First-principles data

rev-vdW-DF2 predicts that the reaction Ru(cymene)(chd)* → Ru(chd)* + cymene* on Ru(10-15) precovered with 5.9 CO per nm² (1.69 nm² cell, chd: 1,3-cyclohexadiene, cymene: p-cymene) (remark: this method missed its lab check on clean surfaces' barriers; the barrier may be too high, as the path starts above the reactants' lowest state; the clean surface was searched harder than the layer; only an estimate, as no saddle converged) has a transition-state energy relative to that on the clean surface, both referenced to the gas phase of 2.21 eV.
HISS gives the B_Ga–Li_Ga complex in GaN (net spin 0 μB at charge 0 and 1 μB at charge -1) (remark: the same atoms are lower as another defect; a lower electronic state was found; one vibration describes it poorly; from an extrapolated curve; such values missed their lab check) a SHR in charge state -1, from the geometry of charge state 0 of 70.
PBEsol on r2SCAN+rVV10 geometries gives a slab of Pca2_1 Hf0.5Zr0.5O2(001) in contact on both sides with the Si face of short-circuited CoSi2(001) electrodes (8 cation planes thick, ordered alloy, fluorite-type CoSi2 strained to fit the film, abrupt single-domain model, polarization counted from cubic fluorite, with 1/2 O added for each outermost cation at its top interface) (remark: not checked against measurements; the electrode is strained by up to 5.1%; such voltages were far off in lab checks, mostly with the wrong sign) a built-in voltage (ΦBn,top − ΦBn,bottom)/q at D = 0 of 0.24 V.
r2SCAN on r2SCAN+rVV10 geometries predicts that a surface Ge atom (bonded to 3 Ge, and to Si of the adsorbate; 0.4 Å below the adsorbate-free surface's top heavy atom) beside intact adsorbed Si2Cl6 on p(2×2) asymmetric-dimer reconstruction of clean Ge(100) (coverage 0.78 per nm²) (remark: at best metastable, as a reacted form is lower) has an initial-state Bader charge of Ge (no core hole) of -0.05 e and a Bader charge on Ge in the core-hole state, including the charge of the hole of -0.49 e.
G0W0 from r2SCAN + r2SCAN relaxation energies gives B_i in cubic ordered Mg0.25Zn0.75Se (space group P-43m, #215) (an ordered alloy) (remark: a lower state may be missing; the host's gap may be too narrow; not converged with the cell's size; not checked against measurements) a (+1/0) donor level above the valence band of 2.46 eV and a (0/-1) acceptor level above the valence band of 2.57 eV.
rev-vdW-DF2 on r2SCAN+rVV10 geometries gives one H2 molecule in In2O3 with an amorphous structure (at one cell's bottleneck, in a ring of 4 In and 4 O atoms, centred 1.42 Å from the nearest atom of the undisturbed glass, closest contact H to O 1.79 Å) (remark: not checked against measurements; a learned potential made the glass; for the intact gas, which may also react with the glass) an energy barrier for permeation from the gas phase to the highest saddle point on the most favourable path through the glass of 1.91 eV and a diffusion activation energy ED (maximum along the most favourable pathway through the glass, measured from the most stable site) of 1.83 eV.
BEEF-vdW on rescaled rev-vdW-DF2 geometries predicts that Zn substituting for one Si atom in the outermost atomic layer of Si-terminated ZrSi2(021) (axes c < a < b) (remark: the same calculation in rev-vdW-DF2 missed its lab check on pure metals; metastable, as the impurity lies lower away from the site) has a substitution energy of Zn for Si relative to bulk Zn and bulk Si of 0.38 eV and a seg. energy (ref. like site at depth 5.6 Å, negative favors this site) of -0.37 eV.
r2SCAN+rVV10 predicts that an α-In2Se3-type monolayer of Al2S2Se (S-Al-S-Al-Se from the bottom) (the polar form is the one with its fourfold metal below, uniform polarization reversal at fixed lattice, starting with the fourfold metal below and sixfold above, s is the path length over all atoms) (remark: not checked against measurements) has a ΔV at s = 2.36 Å (vacuum above minus vacuum below) of 0.28 V, a ΔV at s = 2.72 Å (vacuum above minus vacuum below) of 0.96 V, a ΔV at s = 3.07 Å (vacuum above minus vacuum below) of 1.46 V, a ΔV at s = 3.43 Å (vacuum above minus vacuum below) of 1.82 V, a ΔV at s = 3.77 Å (vacuum above minus vacuum below) of 2.06 V and a ΔV at s = 4.1 Å (vacuum above minus vacuum below) of 2.21 V.
HISS gives an O vacancy with added H near the interface of amorphous SiO2 on β-Ga2O3(-201) (1.0 Å into the β-Ga2O3 from interface 1) (remark: one site in one model; the passivant doesn't stay bonded at the defect; an unsure charge correction; its depth differs with its charge; the same calculation in HSE06 missed its lab check) an ε(+3/+1) − E_VBM(β-Ga2O3) of 3.48 eV.
r2SCAN+rVV10 predicts that GaMe3 adsorbed on bare Nb(110) (coverage 0.81 per nm², intact) (remark: this method missed its lab check; at best metastable, as a reacted form is lower in r2SCAN+rVV10) has a ΔE_ads (negative means binding) of -1.97 eV.
HSE06 predicts that the Cu_Zn–Mg_Zn complex in ZnO (charge 0, spin 1/2, about C1 symmetry, nucleus: O with 1 Mg at 1.95 Å, 1 Cu at 1.97 Å and 2 Zn at 1.97 to 1.98 Å, 1.97 Å from the atom with the most spin) has a local p-channel spin population (PAW-sphere projection) of 0.033 electrons.
PBEsol at r2SCAN's lattice predicts that the B_Al–v_Al complex in AlN (charge -3, C1 symmetry, local vibrational mode: the only one, mainly a stretch of N-B) (remark: the structure may be metastable in r2SCAN) has a harmonic frequency ω of 964 cm-1.
LC-ωPBE-D3(BJ)/SMD//B3LYP-D4 gives the wet chemical oxidation of the Si-Ge bond in SiGe (cluster model Si(GeH3)3-GeH3) by ClO⁻ in water (3 further explicit waters, etchant at 1 mol/L, one-step oxidation) (remark: this method missed its lab check; only the oxidant's O transfer was searched, and its Cl transfer may be much faster; ωB97M-V's barriers for Ge and SiGe are far above those from measured etch rates) a free energy of activation ΔG_act (25 °C, max. rise from reactants or any prior minimum) of 102.1 kJ mol⁻¹ and a log10 of the per-bond transition state theory rate in s⁻¹ at 25 °C in 1 M etchant of -5.1.
PBEsol + Landauer transport gives Mn on Si sites of the (131) twin boundary in the C54 polymorph of TiSi2 (2.74 solute atoms per nm², with a the shortest axis and c the longest) (remark: the same calculation in r2SCAN missed its lab check on pure metals' clean boundaries; what a magnetic solute adds depends strongly on the functional; may not be converged) a spin-resolved specific resistance (spin up) of 4.22 fΩ m² and a specific resistance for spin-down electrons of 3.92 fΩ m².
PBE0-D3(BJ)/SMD//B3LYP-D4 predicts that Ge–Ge bond oxidation in GeH(GeH3)(OH)-GeH3 (a germanium cluster model) by H2SO5 in aqueous solution (3 further explicit waters, etchant at 1 mol/L, its parts already together, multistep oxidation) (remark: this method missed its lab check; the change with temperature is unreliable; B3LYP-D4 and ωB97M-V disagree, so the saddle may be misplaced; ωB97M-V's barriers for Ge and SiGe are far above those from measured etch rates) has a log10 of the per-bond transition state theory rate in s⁻¹ at 80 °C with 1 M preformed etchant complex of -1.7 and a log10 of the per-bond transition state theory rate in s⁻¹ at 130 °C with 1 M preformed etchant complex of -0.9.
r2SCAN + T-matrix and Boltzmann transport gives Zn_i in 4H-SiC (4H polytype, neutral, 1e20 defects/cm³, averaged over directions) (remark: this method missed its lab check) a lattice thermal conductivity κL at room temperature for a boundary mean free path of 20 nm of 23.9 W/(m·K), a lattice thermal conductivity κL at room temperature for a boundary mean free path of 100 nm of 48.5 W/(m·K) and a lattice thermal conductivity κL at room temperature for a boundary mean free path of 1000 nm of 77.5 W/(m·K).